With the study of a defect (r2SCAN+rVV10, against HSE06's band edges), we obtain for H_i in Be4ZnTe5 (space group I-4) a defect's formation energy in mid-gap, under the growth that favours it of 1.78 eV. Calculations on Rb_Sr in ordered Ba0.25Sr0.75Te0.5Se0.5 (space group R-3m) with the study of a defect (r2SCAN, against HSE06's band edges, with one trapped carrier's self-interaction removed) yield a defect's formation energy in mid-gap, under the growth that favours it of 0.05 eV. Calculations on Na on Mg's site in Cs2Mg3Te4 (space group Ibam) with the study of a defect (r2SCAN+rVV10, against HSE06's band edges, with one trapped carrier's self-interaction removed) yield a defect's formation energy in mid-gap, under the growth that favours it of -0.15 eV. Calculations on Mn on Sn's site in Sr2SnO4 (space group Cmce) with the study of a defect (r2SCAN, against HSE06's band edges) yield a defect's formation energy in mid-gap, under the growth that favours it of 0.21 eV. With the study of a defect (r2SCAN+rVV10, against HSE06's band edges), we obtain for Mg on Sb's site in Sb2TeSe2 (space group R3m) a defect's formation energy in mid-gap, under the growth that favours it of -0.16 eV. Calculations on H_i in inverse spinel Ga2MgO4 (space group Imma) with the study of a defect (r2SCAN, against HSE06's band edges) yield a defect's formation energy in mid-gap, under the growth that favours it of 0.62 eV. Calculations on interstitial H in CaPbMgTe3 (space group P3m1) with the study of a defect (r2SCAN, against HSE06's band edges) yield a defect's formation energy in mid-gap, under the growth that favours it of 1.82 eV. With the study of a defect (r2SCAN, against HSE06's band edges), we obtain for interstitial H in InBO3 (space group P-31c) a defect's formation energy in mid-gap, under the growth that favours it of 0.65 eV. Calculations on Sr_Y in Rh3YO6 (space group P212121) with the study of a defect (r2SCAN, against HSE06's band edges, with one trapped carrier's self-interaction removed) yield a defect's formation energy in mid-gap, under the growth that favours it of -0.04 eV. With the study of a defect (r2SCAN+rVV10, against HSE06's band edges), we obtain for H_i in PdSiS (space group Pca21) a defect's formation energy in mid-gap, under the growth that favours it of 1.23 eV. Calculations on interstitial Au in Ca3Al2Ge3O12 (space group Ia-3d) with the study of a defect (r2SCAN, against HSE06's band edges) yield a defect's formation energy in mid-gap, under the growth that favours it of 6.80 eV and a mid-gap cost of interstitial Au from its element of 6.80 eV. Calculations on H_i in Mg14PbCaTe16 (space group P-4m2) with the study of a defect (r2SCAN, against HSE06's band edges) yield a defect's formation energy in mid-gap, under the growth that favours it of 1.15 eV. Calculations on H_i in InHgMgCuTe4 (space group I-4) with the study of a defect (r2SCAN, against HSE06's band edges) yield a defect's formation energy in mid-gap, under the growth that favours it of 1.59 eV. With the study of a defect (r2SCAN+rVV10, against HSE06's band edges, with one trapped carrier's self-interaction removed), we obtain for N on O's site in Sn2WO5 (space group C2/m) a defect's formation energy in mid-gap, under the growth that favours it of 1.13 eV. Calculations on H_i in NbTeSeI2 (space group P-1) with the study of a defect (r2SCAN+rVV10, against HSE06's band edges) yield a defect's formation energy in mid-gap, under the growth that favours it of 1.71 eV and a formation energy of interstitial H⁺ at the valence-band top of 1.33 eV. With the study of a defect (r2SCAN+rVV10, against HSE06's band edges, with one trapped carrier's self-interaction removed), we obtain for Sb on Te's site in Ag2SiTeO6 (space group R3) a defect's formation energy in mid-gap, under the growth that favours it of 1.13 eV. With the study of a defect (r2SCAN+rVV10, against HSE06's band edges), we obtain for As on Se's site in Mg3In4Se9 (space group C2) a defect's formation energy in mid-gap, under the growth that favours it of 1.24 eV. Calculations on H_i in ordered Mg0.75Cd0.25Te (space group P63/mmc) with the study of a defect (r2SCAN+rVV10, against HSE06's band edges) yield a defect's formation energy in mid-gap, under the growth that favours it of 1.49 eV. Calculations on Sb on Te's site in HgCdTe2 (space group P42/m) with the study of a defect (r2SCAN+rVV10, against HSE06's band edges, with one trapped carrier's self-interaction removed) yield a defect's formation energy in mid-gap, under the growth that favours it of 1.09 eV. With the study of a defect (r2SCAN, against HSE06's band edges), we obtain for C_N in NbLi2PN4 (space group Pc) a defect's formation energy in mid-gap, under the growth that favours it of 3.71 eV. Calculations on Li vacancy in Li7Cd5GaGe3O16 (space group P1) with the study of a defect (r2SCAN, against HSE06's band edges, with one trapped carrier's self-interaction removed) yield a defect's formation energy in mid-gap, under the growth that favours it of 1.82 eV. With the study of a defect (r2SCAN, against HSE06's band edges), we obtain for Cu_i in reidite-type HfSiO4 a defect's formation energy in mid-gap, under the growth that favours it of 4.89 eV and an interstitial's formation energy in mid-gap, from its element of 4.89 eV. With the study of a defect (r2SCAN, against HSE06's band edges, with one trapped carrier's self-interaction removed), we obtain for Li_Mg in ordered Mg0.75Zn0.25O (space group C2/m) a defect's formation energy in mid-gap, under the growth that favours it of -0.75 eV. Calculations on H_i in MoAs2Te2 (space group P3m1) with the study of a defect (r2SCAN+rVV10, against HSE06's band edges) yield a defect's formation energy in mid-gap, under the growth that favours it of 1.35 eV. Calculations on Sr_Y in AgYO2 (space group R-3m) with the study of a defect (r2SCAN, against HSE06's band edges, with one trapped carrier's self-interaction removed) yield a defect's formation energy in mid-gap, under the growth that favours it of 0.05 eV. Calculations on H_i in B7AsP6 (space group R3) with the study of a defect (r2SCAN, against HSE06's band edges) yield a defect's formation energy in mid-gap, under the growth that favours it of 3.30 eV. With the study of a defect (r2SCAN, against HSE06's band edges), we obtain for Sb_Te in BiTe2O5I (space group Amm2) a defect's formation energy in mid-gap, under the growth that favours it of 0.68 eV. With the study of a defect (r2SCAN, against HSE06's band edges), we obtain for H_i in BeZn2Se3 (space group Cc) a defect's formation energy in mid-gap, under the growth that favours it of 2.42 eV. With the study of a defect (r2SCAN, against HSE06's band edges, with one trapped carrier's self-interaction removed), we obtain for Na_Sr in SrBaOTe (space group P4/nmm) a defect's formation energy in mid-gap, under the growth that favours it of 0.48 eV. Calculations on H_i in HgCuTeBr (space group Pmma) with the study of a defect (r2SCAN, against HSE06's band edges) yield a defect's formation energy in mid-gap, under the growth that favours it of 1.22 eV. Calculations on As on Se's site in Be2TeSe (space group I-42d) with the study of a defect (r2SCAN+rVV10, against HSE06's band edges) yield a defect's formation energy in mid-gap, under the growth that favours it of 0.06 eV. With the study of a defect (r2SCAN+rVV10, against HSE06's band edges, with one trapped carrier's self-interaction removed), we obtain for Li_Mg in CrMg3N4 (space group I-42m) a defect's formation energy in mid-gap, under the growth that favours it of 1.37 eV and a peak energy of the acceptor's emission of 1.59 eV.